DFT results

CuY2B4O10 [P2_1/c]
functional: r2SCAN+U
mean Bader charge (Y): 2.29 e
mean Bader charge (Cu): 1.23 e
mean Bader charge (B): 2.43 e
mean Bader charge (O): -1.55 e

SnSc3 [Pm-3m]
functional: r2SCAN meta-GGA
mean Bader charge (Sc): 0.81 e
mean Bader charge (Sn): -2.43 e

Al6SrBa4 [P-6m2]
functional: r2SCAN meta-GGA
mean Bader charge (Ba): 1.03 e
mean Bader charge (Sr): 1.24 e
mean Bader charge (Al): -0.90 e

ordered Ti3Ga1.5Al0.5 [P2_1/m]
functional: r2SCAN meta-GGA
mean Bader charge (Ti): 0.81 e
mean Bader charge (Ga): -1.32 e
mean Bader charge (Al): -0.90 e

ZnIrMgSc [F-43m]
functional: r2SCAN meta-GGA
mean Bader charge (Sc): 1.56 e
mean Bader charge (Mg): 1.59 e
mean Bader charge (Ir): -2.48 e
mean Bader charge (Zn): -0.67 e

AlCu2 [Cmcm]
functional: r2SCAN meta-GGA
mean Bader charge (Cu): -0.78 e
mean Bader charge (Al): 1.56 e

ordered CaCu2Sn1.5Ge0.5 [P-4m2]
functional: r2SCAN meta-GGA
mean Bader charge (Ca): 1.42 e
mean Bader charge (Cu): -0.39 e
mean Bader charge (Sn): -0.29 e
mean Bader charge (Ge): -0.41 e

CuPd3Y2Si4 [P-4m2]
functional: r2SCAN meta-GGA
mean Bader charge (Y): 1.77 e
mean Bader charge (Pd): -1.34 e
mean Bader charge (Cu): -0.26 e
mean Bader charge (Si): 0.18 e